{"formula": "reaction N2H4* → 2 NH2* on Rh(111) precovered with 2.5 Me-amd per nm²", "case": "1.57 nm² cell, Me-amd: N,N'-dimethylacetamidinate", "xc": "harmonic transition-state theory on rev-vdW-DF2", "remark": "this method missed its lab check on clean surfaces' barriers", "log10 of the forward rate constant in s⁻¹ at 200 °C": 7.7, "log10 of the forward rate constant in s⁻¹ at 300 °C": 8.5, "log10 of the forward rate constant in s⁻¹ at 400 °C": 9.2, "common logarithm of the rate constant of the back reaction in s⁻¹ per site, at 300 °C and unit coverages": -3.4}
{"formula": "the reaction Al(EtCp)Cl2* → Al(EtCp)Cl* + Cl* on Al-terminated NiAl(100)", "xc": "harmonic transition-state theory on rev-vdW-DF2", "remark": "this method missed its lab check on barriers; an adsorbate's ring lies on the surface, and has nearly left its metal", "log10 of the forward rate constant in s⁻¹ at 200 °C": 8.9, "log10 of the forward rate constant in s⁻¹ at 300 °C": 9.4, "log10 of the forward rate constant in s⁻¹ at 400 °C": 9.8, "common logarithm of the rate constant of the back reaction in s⁻¹ per site, at 300 °C and unit coverages": 8.8}
{"formula": "reaction AlH3(N(CH3)3)* → AlH2(N(CH3)3)* + H* on Al-terminated Al3Ta(110) precovered with 17.2 Al per nm²", "case": "surface cell area 1.4 nm²", "xc": "harmonic transition-state theory on rev-vdW-DF2", "remark": "this method missed its lab check on clean surfaces' barriers; may be too fast, as any rise to the separated fragments isn't counted", "log10 of the forward rate constant in s⁻¹ at 200 °C": 10.2, "log10 of the forward rate constant in s⁻¹ at 300 °C": 10.7, "log10 of the forward rate constant in s⁻¹ at 400 °C": 11.1, "log10 of the reaction probability per gas-surface collision at 300 °C": -0.6}
{"formula": "surface reaction CH₃CNHCH_ads → CH₃CNCH_ads + H_ads on CoSi₂(110), Co/Si termination", "xc": "harmonic transition-state theory on rev-vdW-DF2", "remark": "this method missed its lab check on barriers", "log10 of the forward rate constant in s⁻¹ at 200 °C": 1.9, "log10 of the forward rate constant in s⁻¹ at 300 °C": 4.0, "log10 of the forward rate constant in s⁻¹ at 400 °C": 5.4, "common logarithm of the rate constant of the back reaction in s⁻¹ per site, at 300 °C and unit coverages": 3.3}
{"formula": "the reaction Ir(acac)3* → Ir(acac)2* + acac* on Ir(100)", "case": "acac: acetylacetonate", "xc": "harmonic transition-state theory on r2SCAN+rVV10//rev-vdW-DF2", "remark": "the same calculation in rev-vdW-DF2 missed its lab check on barriers; DFT didn't follow the whole path", "log10 of the forward rate constant in s⁻¹ at 200 °C": -5.0, "log10 of the forward rate constant in s⁻¹ at 300 °C": -1.9, "log10 of the forward rate constant in s⁻¹ at 400 °C": 0.3, "common logarithm of the rate constant of the back reaction in s⁻¹ per site, at 300 °C and unit coverages": -25.1, "log10 of the reaction probability per gas-surface collision at 300 °C": 0.0}
{"formula": "formation of Co(CH₂CHCH)(CO)₃* and H* from Co(CH₂CHCH₂)(CO)₃* on the Co/Si-terminated CoSi(100) slab with I preadsorbed at an areal density of 5.1 nm⁻²", "case": "surface cell area 1.56 nm²", "xc": "harmonic transition-state theory on RPBE//rev-vdW-DF2", "remark": "may be too fast, as any rise to the separated fragments isn't counted; the reactant is unbound in this method, so this means little", "log10 of the forward rate constant in s⁻¹ at 200 °C": -29.9, "log10 of the forward rate constant in s⁻¹ at 300 °C": -22.9, "log10 of the forward rate constant in s⁻¹ at 400 °C": -17.9}
{"formula": "reaction Ru(C2H5)Cp(CO)2* → Ru(C2H5)(CO)2* + (Cp)* on Ru(10-11)", "xc": "harmonic transition-state theory on rev-vdW-DF2", "remark": "this method missed its lab check on barriers; DFT didn't follow the whole path", "log10 of the forward rate constant in s⁻¹ at 200 °C": 10.7, "log10 of the forward rate constant in s⁻¹ at 300 °C": 11.2, "log10 of the forward rate constant in s⁻¹ at 400 °C": 11.4, "common logarithm of the rate constant of the back reaction in s⁻¹ per site, at 300 °C and unit coverages": -3.3, "log10 of the reaction probability per gas-surface collision at 300 °C": 0.0}
{"formula": "dissociation of CH₃Br* into CH₃* and Br* on the Si-terminated HfSi(210) surface (lattice parameters b < c < a)", "xc": "harmonic transition-state theory on rev-vdW-DF2", "remark": "this method missed its lab check on barriers", "log10 of the forward rate constant in s⁻¹ at 200 °C": 6.6, "log10 of the forward rate constant in s⁻¹ at 300 °C": 7.6, "log10 of the forward rate constant in s⁻¹ at 400 °C": 8.4, "common logarithm of the rate constant of the back reaction in s⁻¹ per site, at 300 °C and unit coverages": -2.6, "log10 of the reaction probability per gas-surface collision at 300 °C": -0.5}
{"formula": "Al(CH₃)₂Cl* → Al(CH₃)Cl* + CH₃* on Al/Al₃Ti(110) (Al-terminated substrate, 17.1 added Al/nm²)", "case": "surface cell area 1.4 nm²", "xc": "harmonic transition-state theory on optB88-vdW//rev-vdW-DF2", "remark": "the same calculation in rev-vdW-DF2 missed its lab check on clean surfaces' barriers; the barrier may be too high, as the path starts above the reactants' lowest state; may be too fast, as any rise to the separated fragments isn't counted", "log10 of the forward rate constant in s⁻¹ at 200 °C": 7.2, "log10 of the forward rate constant in s⁻¹ at 300 °C": 8.1, "log10 of the forward rate constant in s⁻¹ at 400 °C": 8.7, "log10 of the reaction probability per gas-surface collision at 300 °C": -0.4}
{"formula": "reaction Hf(NH3)Cp2Cl* → Hf(NH2)Cp2Cl* + H* on Hf/N-terminated HfN(100)", "xc": "harmonic transition-state theory on RPBE//rev-vdW-DF2", "log10 of the forward rate constant in s⁻¹ at 200 °C": 4.9, "log10 of the forward rate constant in s⁻¹ at 300 °C": 6.3, "log10 of the forward rate constant in s⁻¹ at 400 °C": 7.3, "common logarithm of the rate constant of the back reaction in s⁻¹ per site, at 300 °C and unit coverages": -6.4}
{"formula": "splitting of surface-bound SiHBr₂ into surface-bound SiHBr and one bromine adatom on the molybdenum/silicon-terminated (110) face of tetragonal MoSi₂", "xc": "harmonic transition-state theory on r2SCAN+rVV10//rev-vdW-DF2", "remark": "the same calculation in rev-vdW-DF2 missed its lab check on barriers; the saddle has no imaginary mode on a rigid slab; the saddle is mainly another motion than the bond's breaking", "log10 of the forward rate constant in s⁻¹ at 200 °C": 9.9, "log10 of the forward rate constant in s⁻¹ at 300 °C": 10.5, "log10 of the forward rate constant in s⁻¹ at 400 °C": 10.8, "common logarithm of the rate constant of the back reaction in s⁻¹ per site, at 300 °C and unit coverages": 7.9}
{"formula": "the reaction Cu(dmap)2* → Cu(CH3N(CH3)CH2C(CH3)O)(dmap)* + H* on Al-terminated θ-CuAl2(001) precovered with 16.4 H per nm²", "case": "1.83 nm² cell, dmap: 1-dimethylamino-2-propoxide", "xc": "harmonic transition-state theory on optB88-vdW//rev-vdW-DF2", "remark": "the same calculation in rev-vdW-DF2 missed its lab check on clean surfaces' barriers; the surface itself rearranges; a bond is so stretched that an adsorbate may be little more than its pieces; the layer rearranges into a higher form than its reference, and a lower one may exist; an adsorbed state may be short-lived; it may split as it lands; the saddle has no imaginary mode on a rigid slab; may include a further rebuilding of the surface; may be too fast, as any rise to the separated fragments isn't counted", "log10 of the forward rate constant in s⁻¹ at 200 °C": -6.1, "log10 of the forward rate constant in s⁻¹ at 300 °C": -2.8, "log10 of the forward rate constant in s⁻¹ at 400 °C": -0.5}
{"formula": "SiH₂Cl₂(ads) → SiHCl₂(ads) + H(ads) on C54 TiSi₂(111) (Si termination, CH₃ precoverage 10.3 nm⁻²)", "case": "surface cell area 1.36 nm²", "xc": "harmonic transition-state theory on RPBE//rev-vdW-DF2", "remark": "the surface itself rearranges; the layer rearranges into a lower form than its reference; an adsorbed state may be short-lived; the layer has a lower arrangement that the search missed; counts from the reactant's rearranged layer; may include a further rebuilding of the surface; the barrier may be too low, as DFT didn't follow the whole path; the reactant is unbound in this method, so this means little", "log10 of the forward rate constant in s⁻¹ at 200 °C": -12.8, "log10 of the forward rate constant in s⁻¹ at 300 °C": -8.4, "log10 of the forward rate constant in s⁻¹ at 400 °C": -5.3}
{"formula": "Mo((CH₃)₃CN)2(N(CH₃)₂)2* → Mo(CH₃C(CH₂)(CH₃)N)((CH₃)₃CN)(N(CH₃)₂)2* + H* on Mo(321) at an O precoverage of 7.8 nm⁻²", "case": "surface cell area 1.67 nm²", "xc": "harmonic transition-state theory on rev-vdW-DF2", "remark": "this method missed its lab check on clean surfaces' barriers; the layer rearranges into a higher form than its reference, and a lower one may exist; it may split as it lands; may be too fast, as any rise to the separated fragments isn't counted", "log10 of the forward rate constant in s⁻¹ at 200 °C": 6.4, "log10 of the forward rate constant in s⁻¹ at 300 °C": 7.6, "log10 of the forward rate constant in s⁻¹ at 400 °C": 8.4}
{"formula": "reaction ScCp3* → ScCp2* + (Cp)* on Al/Sc-terminated Al3Sc(111) precovered with 6.9 CH3 per nm²", "case": "surface cell area 2.03 nm²", "xc": "harmonic transition-state theory on r2SCAN+rVV10//rev-vdW-DF2", "remark": "the same calculation in rev-vdW-DF2 missed its lab check on clean surfaces' barriers; the surface itself rearranges; the layer rearranges into a higher form than its reference, and a lower one may exist; only an estimate, as no saddle converged; may be too fast, as any rise to the separated fragments isn't counted", "log10 of the forward rate constant in s⁻¹ at 200 °C": 2.2, "log10 of the forward rate constant in s⁻¹ at 300 °C": 3.8, "log10 of the forward rate constant in s⁻¹ at 400 °C": 5.0}
{"formula": "reaction Al(EtCp)(CH3)* → Al(CH3)* + (EtCp)* on Al-terminated Ni2Al3(10-11)", "xc": "harmonic transition-state theory on r2SCAN+rVV10//rev-vdW-DF2", "remark": "the same calculation in rev-vdW-DF2 missed its lab check on barriers; an adsorbate's ring lies on the surface, and has nearly left its metal", "log10 of the forward rate constant in s⁻¹ at 200 °C": 10.3, "log10 of the forward rate constant in s⁻¹ at 300 °C": 10.7, "log10 of the forward rate constant in s⁻¹ at 400 °C": 11.0}